First-principles data

With DD-PBE0, we obtain for an O vacancy in amorphous In-Ga-Zn oxide (In:Ga:Zn = 2:1:1) (171-atom sample no. 4, Fermi level at the conduction band minimum, against ½O2) (remark: a learned potential made the glass; not checked against measurements) a formation energy of the energetically most favourable site, charge 0 of 2.50 eV.
Calculations on the polar Pca2₁ phase of ZrO2 with 9.38 cat.% Y and 9.38 cat.% V (zero pressure, one Zr26Y3V3O64 SQS) with r2SCAN (remark: not checked against measurements; the polar phase is strongly distorted; uncertain, as one strain is very soft) yield a bulk modulus K (VRH) of 153 GPa and a Hill-averaged shear modulus of 47 GPa.
With r2SCAN+rVV10, we obtain for the reaction O-H* + Hf(NMe2)4 → O-Hf(NMe2)3* + HNMe2 (Hf(NMe2)4 = tetrakis(dimethylamido)hafnium) at a full inhibitor layer of iodoethane (bound by EtI → C2H5* + I*; 1.7 per nm²) on amorphous HfO2 with 6.7 OH/nm² (supercell area of 1.19 nm²) (remark: not checked against measurements; one patch of a glass that a learned potential made; other bonds change too) a transition-state energy relative to the separated reactants of -1.67 eV, a transition-state destabilization by the inhibitor (positive if raised), inhibited minus uninhibited surface at their respective best sites of 0.38 eV, a ΔE_rxn (separated reactants → adsorbed products) of -2.43 eV and an E(separated products) − E(separated reactants) of -1.30 eV.
With ωB97M-V//ωB97X-D3(BJ), we obtain for the gas-phase dissociative electron attachment e⁻ + Sn(hmds)2 → Sn(hmds)⁻ + hmds (hmds: bis(trimethylsilyl)amido) (remark: not checked against measurements) a thermochemical threshold at 0 K of 2.32 eV.
Calculations on layered hexagonal GaN doped with 8.33 cat% Y, held flat (in-plane lattice fixed to that of wurtzite (0001) at +3% biaxial strain, one Ga44Y4N48 special quasirandom structure) with r2SCAN+rVV10 yield an effective number of nearest neighbors of Ga of 3.4, an average bond length of Ga of 1.924 Å, an effective number of nearest neighbors of Y of 4.5, an average bond length of Y of 2.213 Å, an effective number of nearest neighbors of N of 3.3 and an average bond length of N of 1.932 Å.
Calculations on the aqueous cleavage of the Ge-O bond of Ge(GeH3)3-OGeH3 (a cluster model of germanium's native oxide) by water (3 further explicit waters, in pure water, direct path with no adduct) with ωB97M-V/SMD//B3LYP-D4 (remark: this method missed its lab check) yield a gas-phase ΔEel part of the activation Gibbs energy at 25 °C of 71.8 kJ mol⁻¹, an implicit-solvent correction to the activation free energy at 25 °C of -12.0 kJ mol⁻¹, a contribution of the zero-point energy change to the free energy of activation at 25 °C of -9.1 kJ mol⁻¹, a thermal enthalpy contribution to ΔG‡ at 25 °C of -1.6 kJ mol⁻¹ and an entropic contribution (−TΔS‡) to the Gibbs free energy of activation at 25 °C of 51.2 kJ mol⁻¹.
With r2SCAN, we obtain for a Ga atom (bonded to 4 O; 3.94 Å from the defect) at an O vacancy holding one H (charge -1; as H on metal; the missing O was bonded to 1 In and 2 Ga; nearest metals Ga at 1.9 Å, Ga at 2.1 Å, In at 2.2 Å, In at 3.5 Å and Ga at 3.7 Å) in amorphous In-Ga oxide (In:Ga = 1:1) (remark: such values missed their lab check; a learned potential made the glass; metals trap two of the electrons, and in HSE06 such forms are almost never as stable as charge +1) a ⁷¹Ga quadrupole coupling constant (C_Q) of 8.9 MHz and an EFG tensor asymmetry of 0.53.
Calculations on rock-salt lanthanum monotelluride (Fm-3m, cubic) (r2SCAN-relaxed structure) with r2SCAN + Boltzmann transport with a constant mean free path (remark: this method missed its lab check; without dispersion, so weakly bound layers or chains may lie too far apart) yield a 295 K ordinary Hall coeff. (low field, − for electrons, + for holes) of -3.29 ×10⁻¹⁰ m³/C.